Calculated properties

Task: estimate the DFT-r2SCAN result for Sc<sub>8</sub>As<sub>3</sub>PTe<sub>4</sub> (space group R-3m).
Answer: ρλ along the worst axis 43.8 ×10⁻¹⁶ Ω m²

Q: What does DFT-r2SCAN give for LaCu<sub>2</sub>Al (space group R-3m)?
A: The ρλ along the worst axis is 17.1 ×10⁻¹⁶ Ω m².

Q: What does DFT-r2SCAN give for BaPdPtSn (space group R3m)?
A: The ρλ along the worst axis is 103 ×10⁻¹⁶ Ω m².

Q: What does DFT-r2SCAN give for Fe2Co3Al (space group Cmmm)?
A: The ρλ along the worst axis is 16.5 ×10⁻¹⁶ Ω m² and the current spin polarization is 100 %.